Simulation summary

When Nb2Si3C5 (R3m) (at 4 GPa) is calculated with PBEsol, the density of states within about 0.2 eV of the Fermi energy is 0.245 states/eV per atom.

We ran MACE-MPA-0 (machine-learned potential) on α-quartz-type BPO$_4$ (under biaxial strain of +3% in the (0001) plane, other dimensions fixed) and found that its elastic strain energy is 9.450 meV atom⁻¹ and its average of the two in-plane principal stresses (tension taken as positive) is 4.592 GPa.

We ran MACE-MPA-0 (machine-learned potential) on NiAs-type MoN (P63/mmc) (+1% uniaxial strain along [0001]) and found that its lowest optical phonon frequency at Γ (imaginary shown as negative) is 59.64 cm⁻¹.

When ordered MoS$_{0.5}$SeTe$_{0.5}$ (#156) is calculated with r2SCAN, the calculated E$_{gap}$ is 0.55 eV.

We ran MACE-MPA-0 (machine-learned potential) on MoRu (P-6m2) (+2% uniaxial strain along [11-20]) and found that its elastic strain energy is 4.022 meV atom⁻¹ and its uniaxial tensile stress (negative in compression) is 4.213 GPa.

When Ba$_4$As$_3$ (#220) is calculated with PBE, the density of states within about 0.4 eV of the Fermi energy is 0.652 states/eV per atom.

When HfGeZrTiO$_8$ (#82) (+0.8% isotropic strain within the (001) plane) is calculated with r2SCAN, the strain perpendicular to the (001) plane is -0.580 %.

When Fe$_2$Ti$_3$Ge (#227) is calculated with PBE, the cell length a is 11.05 Å.

When Sn$_2$AuCo$_2$Cu (#164) is calculated with LDA, the density of states within about 0.2 eV of the Fermi energy is 0.739 states/eV per atom.

When Au$_4$La$_3$ (#148) is calculated with SevenNet-0 (machine-learned potential), the elastic stiffness coefficient c$_{44}$ is 16.16 GPa, the Poisson's ratio (Hill) is 0.396, the longitudinal acoustic velocity (polycrystalline average) is 2.819 km/s, the polycrystalline transverse sound velocity is 1.171 km/s and the θ$_D$ from the mean sound velocity is 132.9 K.

When PbTi2SnO6 (P4/mmm) is calculated with B3LYP, the calculated E$_g$^dir is 2.690 eV.

When WSe$_3$ (#127) (-1.5% isotropic strain within the (001) plane) is calculated with PBE+D3(BJ), the cell length a is 11.63 Å, the c-axis lattice parameter is 3.875 Å, the calculated density is 5.334 g/cm³, the average nearest-neighbour interatomic distance is 2.310 Å, the minimum first-shell distance around Se is 2.267 Å and the first-shell Se bond distance (max.) is 2.437 Å.